Compound; Symmetry; System; Method; Remark; Result
ScTiIr; P-62m; -; r²SCAN; -; density of electronic states g(E) within roughly 0.2 eV on either side of the Fermi level 1.124 states/eV per atom
Au5InSb; P4/mmm; lattice parameters set to Pd5InSb values; r2SCAN+rVV10; -; density of electronic states g(E) within roughly 0.2 eV on either side of the Fermi level 0.273 states/eV per atom
SrNiAgZn; R3m; -; GGA-PBEsol; -; "density of electronic states g(E) within roughly 0.2 eV on either side of the Fermi level 0.492 states/eV per atom; average vF 5.295 10⁵ m/s"
La4O; Pm-3m; biaxially strained by -0.8% in the (110) plane; r2SCAN+D4; -; "density of electronic states g(E) within roughly 0.2 eV on either side of the Fermi level 1.048 states/eV per atom; elastic strain energy 1.100 meV atom⁻¹; avg. in-plane stress (+ = tension) -0.802 GPa"
MoCu4; I4/mmm; -; DFT-LDA; -; density of electronic states g(E) within roughly 0.2 eV on either side of the Fermi level 0.411 states/eV per atom
TiAlH6; R-3; lattice parameters set to CrAlH6 values; PBEsol+SOC; -; "density of electronic states g(E) within roughly 0.2 eV on either side of the Fermi level 0.397 states/eV per atom; maximum spin magnetic moment on a single atom 0.826 μB; largest orbital moment magnitude on any atom 0.023 μB"
Ag3Ge; Pm-3m; -; r²SCAN; -; "density of electronic states g(E) within roughly 0.2 eV on either side of the Fermi level 0.303 states/eV per atom; average vF 10.98 10⁵ m/s; polycrystalline shear modulus in the Voigt-Reuss-Hill approximation 23.52 GPa; Hill Young's modulus EH 65.30 GPa; elastic stiffness c11 118.8 GPa; elastic stiffness c12 86.71 GPa"
Ba2Bi; I4/mmm; -; GGA-PBEsol; -; density of electronic states g(E) within roughly 0.2 eV on either side of the Fermi level 0.720 states/eV per atom
Nb3Cu2; I4/mmm; -; r2SCAN+SOC; -; density of electronic states g(E) within roughly 0.2 eV on either side of the Fermi level 0.596 states/eV per atom
TiPtZn; Cmcm; lattice parameters set to HfPtZn values; GGA-PBEsol; -; "density of electronic states g(E) within roughly 0.2 eV on either side of the Fermi level 0.660 states/eV per atom; direction-averaged Drude plasma frequency 3.364 eV; ρ × λ (directional average) 15.19 10⁻¹⁶ Ω m²"
NiCu2; I4/mmm; on the lattice of NiAu2; GGA-PBEsol; doubtful: the average over energy may be far from the value at the Fermi level itself, and can even change the other way; "density of electronic states g(E) within roughly 0.2 eV on either side of the Fermi level 1.007 states/eV per atom; average vF 2.946 10⁵ m/s"
BaAu3Ag2; P6/mmm; -; SCAN; -; density of electronic states g(E) within roughly 0.2 eV on either side of the Fermi level 0.501 states/eV per atom
Zr3MoW2Si3; Amm2; -; HSEsol; -; density of electronic states g(E) within roughly 0.2 eV on either side of the Fermi level 0.681 states/eV per atom
MgTi5; P-6m2; at 15 gigapascals; r2SCAN+D3(BJ)-ATM; -; density of electronic states g(E) within roughly 0.2 eV on either side of the Fermi level 0.793 states/eV per atom
Ba4GeP; P4/mmm; -; MS-PBEl; -; density of electronic states g(E) within roughly 0.2 eV on either side of the Fermi level 0.632 states/eV per atom
MgLuYAl; F-43m; lattice parameters set to MgLaYAl values; GGA-PBEsol; -; "density of electronic states g(E) within roughly 0.2 eV on either side of the Fermi level 0.630 states/eV per atom; average vF 3.975 10⁵ m/s"